Calculated properties

Within r²SCAN on HSE06 geometries, a vacancy of Zr in HfZrO4 (Pc) (polar orthorhombic phase, Hf and Zr in alternate (001) planes, charge -1, spin 1/2, about C1 symmetry, nucleus: Hf with 7 O at 2.05 to 2.32 Å, 4.18 Å from the atom with the most spin) (remark: the state is in doubt) is found to have an atomic spin population (Voronoi partitioning) of 0.000 electrons.
An O atom (bonded to 1 In and 2 Ga; 1.83 Å from the defect) at an O vacancy (charge +2; the missing O was bonded to 2 In and 1 Ga; nearest metals Ga at 1.7 Å, In at 2.5 Å, In at 2.7 Å, Zn at 3.1 Å and In at 3.4 Å) in amorphous InGaZnO4 of low density (4.75 g/cm³) was studied in r2SCAN meta-GGA (remark: not checked against measurements; a learned potential made the glass; without the cell's charged background, about 0.2 eV higher per unit of positive charge; with the core hole its sign may differ), where its initial-state ΔBE(O 1s) vs. the O mean in the defect-free film equals 0.35 eV and its initial-state ΔBE(O 1s) vs. the same atom without the defect equals 0.21 eV.
Within HSE06 ΔSCF on r²SCAN+rVV10 geometries, a Hf atom (in C12H29HfO4; bonded to 4 O, and to 2 O of the surface) of reacted Hf(OiPr)4 (turned into C12H29HfO4 (with H from the slab, on O)) on (101) surface of α-cristobalite SiO₂ with a single-silanol density of 4.9 nm⁻² (adsorbed at an areal density of 0.61/nm²) (remark: not checked against measurements; other products may be lower; less sure for a transition metal in a compound) is found to have a core-level Hf 4f7/2 binding-energy shift (relative to Hf bonded to 4 O in gaseous Hf(OiPr)4) of 0.24 eV.
the aqueous cleavage of the Si-Si bond of SiH2F-SiH3 (a cluster model of silicon) by F⁻ (3 further explicit waters, etchant at 1 mol/L, associative path) was studied in PBE0-D3(BJ)/SMD//B3LYP-D4 (remark: this method missed its lab check; no saddle was found, so a constrained structure stands in for it), where its G_rel of the 1st TS (forming Si–F bond, 25 °C, zero at separated reactants) equals 32.1 kJ mol⁻¹ and its ΔG(TS3, Si–O formation) vs. separated reactants at 25 °C equals 75.4 kJ mol⁻¹.
The etch step (*N)2(*NH)SiCl + HCl(g) → (*N)2SiCl2···*NH2 (HCl adding across the Si-N back bond (to *NH)) on (0001)-oriented β-Si₃N₄ capped with Cl and NH at respective areal densities of 6.0 and 6.0 per nm² (periodic slab with a lateral area of 1.50 nm²) was studied in RPBE//r²SCAN+rVV10 (remark: r2SCAN+rVV10 missed its lab check on barriers), where its E(TS) − E(adsorbed reactants) equals 2.44 eV, its transition-state energy minus the sum of the isolated reactant energies equals 2.48 eV, its back-reaction barrier equals 0.03 eV and its ΔE‡_overall (maximum of Ej − Ei with state j after state i) equals 2.48 eV.
An In atom (bonded to 6 O; 3.42 Å from the defect) at an O vacancy (charge +2; the missing O was bonded to 3 In and 1 Zn; nearest metals Zn at 1.9 Å, In at 2.3 Å, In at 2.4 Å, In at 2.6 Å and In at 3.4 Å) in amorphous phase of In-Ga-Zn-O with 3:1:2 cation stoichiometry was studied in LAK on r²SCAN geometries (remark: such values missed their lab check, which had only other elements; a learned potential made the glass; includes a lasting rearrangement of the glass), where its indium-115 quadrupolar coupling C_Q equals 237 MHz.
Within rev-vdW-DF2//r²SCAN+rVV10, the reaction HBr(g) → Br(surface) + 1/2 H2(g) on Br adsorbed on clean Cu(111), coverage 6.1 nm⁻² (lateral cell area of 0.66 nm²) (remark: r2SCAN+rVV10 missed its lab check) is found to have a mean energy of reaction for building up this coverage from zero of -1.42 eV.
Within r²SCAN+rVV10, the reaction Si-O + HF → Si-F + H-O of one molecule with one Si-O bond in hydrogen-free silicon oxycarbide glass with 9 atomic percent carbon (simulated as Si₄₂C₁₀O₆₄) (one bond chosen as representative, 1.61 Å long, coordination 4 O at the attacked Si and 2 Si at the leaving O, angle at that O 122°) (remark: the glass is a bond-switching model) is found to have a calculated band gap at Γ of the host cell before the molecule is added of 5.06 eV and a calculated Γ-point electronic gap of the cell in the initial state (molecule in place, not yet reacted) of 5.05 eV.